We ran HSE06 on an antimony-for-bismuth substitution (Sb_Bi) (12-fold site) in tetragonal Ba2GaBi5 (space group No. 107) (1 in every 20 substituted) (remark: doubtful) and found that its DOS near E_F (about ±0.4 eV) is 0.388 states/eV per atom.
When a (100) film of Fe4Pt2Pd2Ni (about 11 Å thick (on the ordered crystal's own axes)) is calculated with rMS-RPBEl, the work function is 4.30 eV.
When a sheet of SnGeSe4 (space group P21/m) (2 layers) is calculated with LDA (remark: doubtful: the gap is so narrow that the bands may be crossed or inverted), the calculated energy band gap is 0.12 eV.
We ran r2SCAN on the tetragonal Y5PtS4(100) surface (space group No. 139) (slab thickness = 7.8 Å) and found that its nearest-neighbor distance averaged over all atoms is 2.718 angstrom, its geometric slab thickness excluding atomic radii is 6.155 angstrom and its separation of the closest pair of atoms is 2.652 angstrom.
We ran HSE12 on triclinic Co2Pt3NiCu2 (space group No. 2) and found that its magnetic moment per atom is 0.71 Bohr magnetons per atom.
When the tetragonal Tl2ZnSnSe4(100) surface (space group No. 121) (slab thickness = 8.0 Å) is calculated with HSE06, the IP is 6.37 eV.
When monoclinic MgHgZn2Se4 (space group No. 8) is calculated with HSE06, the formation energy is -0.85 eV/atom.
When a sodium-for-magnesium substitution (Na_Mg) in murdochite-type Mg6MnO8 (doped with 4.17% sodium) is calculated with PBEsol, the cell spin magnetic moment is 11 μB and the highest spin moment of any atom is 2.508 μB.
We ran LDA on Al substituting for Ga in GaGeO3 (space group P-31m) (1 in 6) and found that its energy of substitution is -3.34 eV.
When a neutral gallium-site vacancy (V_Ga) in tetragonal Ga2AlBN4 (space group No. 111) (supercell of 32 atoms) is calculated with HSE06, the average outward breathing displacement of the defect's nearest neighbours is 0.119 angstrom and the maximum host-atom displacement Δr_max is 0.144 angstrom.
We ran r2SCAN+D3(BJ) on a neutral aluminum-site vacancy (V_Al) in rhombohedral CuAlF6 (space group No. 148) (32-atom supercell, referenced to the pure elements) (remark: doubtful: it includes the strain energy of another functional's geometry) and found that its ΔE_f is 18.13 eV.
We ran AM05 on a cobalt-for-tin substitution (Co_Sn) in orthorhombic tin monosulfide (space group No. 62) (1 in every 16 substituted) (remark: doubtful: it includes the strain energy of another functional's geometry) and found that its energy of substitution is 2.26 eV.
When UMnO4 (space group Imma) is calculated with TASK, the calculated maximum gap around the Fermi energy is 0.230 eV and the calculated electronic gap between occupied and empty levels is 0.061 eV.
We ran BEEF-vdW on monoclinic Fe5Co2Ni5 (space group No. 12) and found that its magnetic moment per atom is 1.61 Bohr magnetons per atom.
We ran r2SCAN on orthorhombic LaLuAl2O6 (space group No. 44) and found that its calculated maximum gap around the Fermi energy is 4.955 eV and its calculated electronic gap between occupied and empty levels is 4.955 eV.
When a (100) film of PdAuAg (about 9 Å thick (on the ordered crystal's own axes), with Cd for the outermost Ag) is calculated with HSE06, the DOS near E_F (about ±0.2 eV) is 0.276 states/eV per atom.
We ran HSE06+D3(BJ) on a neutral selenium-site vacancy (V_Se) (site 4 of 5) in trigonal TaSn4Se10 (space group No. 164) (45-atom supercell, referenced to the pure elements) (remark: doubtful: it includes the strain energy of another functional's geometry) and found that its ΔE_f is 1.25 eV.
When PdIn (space group Pm-3m) is calculated with r2SCAN, the DOS near E_F (about ±0.4 eV) is 0.341 states/eV per atom.
We ran PBEsol+DMFT on the tetragonal Fe4Co3Pd(110) surface (space group No. 141) (slab thickness = 4.1 Å) and found that its calculated energy band gap is 0.00 eV.
When tetragonal Fe3Co2 (space group No. 139) is calculated with LDA, the calculated energy band gap is 0.00 eV.
We ran rVV10 on triclinic indium(III) telluride (In2Te3) (space group No. 1) and found that its formation energy is -0.23 eV/atom. Experimentally, In2Te3 (F-43m) has a formation enthalpy of -47 kcal/mol (298 K).
We ran r2SCAN on a neutral tantalum-on-niobium antisite (Ta_Nb) (site 2 of 2) in trigonal VTaNbC3 (space group No. 156) (supercell of 48 atoms) (remark: doubtful: the cell may not be fully relaxed) and found that its maximum host-atom displacement Δr_max is 0.032 angstrom.
We ran PBEsol on Pt2Co5Rh3Ni6 (space group C2) and found that its V/N is 11.8 Å³/atom.
We ran PBEsol+DMFT on orthorhombic MgRh2Si (space group No. 63) and found that its maximum long-time d-shell magnetic moment in the paramagnetic phase is 0.055 μB, its highest instantaneous on-site magnetic moment of the d electrons is 1.093 μB and its ratio of the quasiparticle effective mass to the band mass is 1.090.